crystal  case  functional  remark  ⁶⁷Zn quadrupole coupling C_Q (eQV_zz/h) [MHz]
a-InGaZnO4 (cooling rate 270 K/ps)  Zn atom (bonded to 4 O at 1.93 to 2.00 Å), pristine, quenched model 8  LAK on r²SCAN geometries  such values missed their lab check; a learned potential made the glass  34.4